DFT results

compound & case & functional & nearest surface Si distance from adsorbate Co [Å] & minimum Co(ads)-Co(surf) bond distance [Å] & nearest surface Si distance from adsorbate N [Å] & longest C-C bond length in the adsorbate [Å] & Co–N bond length in the adsorbate [Å] & longest C–N bond in the adsorbed species [Å] \\
\hline
Co(iPr-amd) adsorbed on Si-terminated CoSi2(111) & iPr-amd: N,N'-diisopropylacetamidinate & rev-vdW-DF2 & 2.27 & 2.56 & 1.83 & 1.53 & 1.94 & 1.49 \\